DFT results

At the PET-OMat-S (machine-learned potential) level, Mn2SnF6 (space group P-31m, #162) shows a modulus of rigidity (Hill average) of 21.32 GPa, an E_VRH of 57.25 GPa, a C11 of 98.38 GPa, a C12 of 55.41 GPa, a C13 of 49.81 GPa and a C33 of 61.52 GPa. According to vdW-DF-C09, Ba substituting for Rb in RbICl (space group P-1) (1 in 10) (remark: doubtful: it includes the strain energy of another functional's geometry) has an energy of substitution of -1.89 eV. According to DFT (r2SCAN), Ir-site Mg in A15 Mo3Ir (site fraction 1/8) has a lattice parameter along the a axis of 4.972 angstrom, an average bond length at the dopant site (12 nearest neighbors) of 2.782 angstrom and a relative variation of the volume per atom of 0.276 %. According to HSE06+D3(BJ), Zr2SnS2Se4 (space group Cm) has a calculated bandgap energy of 0.96 eV. According to optB88-vdW, the ScZr3Cu4(110) surface (space group P4/mmm, #123) (film 6.8 angstroms in thickness) has a calculated bandgap energy of 0.00 eV. According to DFT (r2SCAN), the VRu3(111) surface (space group Pm-3m, #221) (film 13.0 angstroms in thickness) has an average distance from each atom to its closest neighbor of 2.534 angstrom, a film thickness t from the outermost nuclear positions of 10.80 angstrom and a minimum distance between any two atoms of 2.481 angstrom. At the DFT-PBEsol level, Pb2Cd2Sn4TeS7 (space group Cm) shows an excess enthalpy over a mechanical mixture of Imma PbCdSn2Te4 and Imma PbCdSn2S4 of 10.34 meV per atom. At the PBEsol+D3 level, ordered Al0.5In1.5O3 (space group Cm, #8) (remark: doubtful: it includes the strain energy of another functional's geometry) shows an excess enthalpy over a mechanical mixture of C2/m In2O3 and C2/m Al2O3 of 71.42 meV per atom. According to DFT-PBEsol, the TlCO2H(001) surface (space group Pnna, #52) (film 8.7 angstroms in thickness) has an ionization potential of 6.18 eV. According to MS-PBEl, a (110) thin film of SrCaAuAg (thickness ≈ 8 Å, Hg substituted for the outermost Ag) has a calculated bandgap energy of 0.00 eV. At the PET-OMAD-S (machine-learned potential) level, Ge-site vanadium in Hf2Ge (space group I4/mcm, #140) (site fraction 1/8) shows an energy of substitution of 3.01 eV. According to LDA+U+SOC, GdO2 (space group C2/m) has a total magnetic moment per atom of 2.32 μ_B/atom.